Calculated properties

Task: estimate the MACE-MPA-0+D3(BJ) (machine-learned potential) result for ScAlSe3 in P3m1.
Answer: B0 41 GPa

Q: What does WC give for tetragonal ordered Sn0.5Ge0.5 in I-4m2, No. 119 (at a (001) biaxial strain of +1.5%)?
A: The electronic DOS in a window of about ±0.4 eV centered on the Fermi energy is 0.083 states/eV per atom.

Q: What does MACE-MPA-0+D3(BJ) (machine-learned potential) give for rhombohedral ordered LiTa0.5Nb0.5O3 in R3, No. 146?
A: The V/N is 10.7 Å³ per atom.

Task: estimate the DFT-PBEsol result for Cd substituting for Ga in alpha-Ga2O3 in R-3c (25% Cd).
Answer: cell spin magnetic moment 1 μB and maximum site-projected spin moment 0.166 μB

Task: estimate the DFT (LDA) result for Ru substituting for Co in Co in Fm-3m (12.5% Ru).
Answer: electronic DOS in a window of about ±0.4 eV centered on the Fermi energy 1.527 states/eV per atom, spin polarization near the Fermi level -11.95 %, cell spin magnetic moment 8.875 μB and maximum site-projected spin moment 1.629 μB

Task: estimate the DFT (LDA) result for a sheet of CaCl2 in R-3m (5 layers).
Answer: ionization potential (IP) 8.02 eV

Q: What does DFT-r2SCAN give for the neutral V_Nb defect in rhombohedral ordered NaTa0.5Nb0.5O3 in R3, No. 146 (40 atoms per supercell, pure elements as reference)?
A: The E_f is 17.84 eV.

Task: estimate the DFT-PBEsol result for CsKBi2O6 in Fm-3m.
Answer: electronic DOS in a window of about ±0.4 eV centered on the Fermi energy 0.375 states/eV per atom, VRH shear modulus G 69.30 GPa, aggregate Young's modulus Y (VRH) 167.9 GPa, maximum phonon frequency at Γ (simulation cell) 567.2 cm^-1, Poisson's ratio (Voigt–Reuss–Hill average) 0.212 and longitudinal acoustic velocity (polycrystalline average) 5.100 km/s

Task: estimate the MACE-MPA-0+D3(BJ) (machine-learned potential) result for Hf2ZrTiO8 in Pmmm.
Answer: heat of formation -3.54 eV atom⁻¹

Q: What does optB88-vdW give for trigonal ordered WNbSe1.5S0.5Te2 in P3m1, No. 156 (remark: doubtful: the average over energy may be far from the value at the Fermi level itself, and can even change the other way)?
A: The electronic DOS in a window of about ±0.4 eV centered on the Fermi energy is 0.460 states/eV per atom.

Q: What does SevenNet-l3i5+D3(BJ) (machine-learned potential) give for SiSeS in I212121?
A: The V/N is 23.1 Å³ per atom.

Task: estimate the SCAN result for monoclinic CSi3 in C2/m, No. 12.
Answer: electronic DOS in a window of about ±0.4 eV centered on the Fermi energy 0.114 states/eV per atom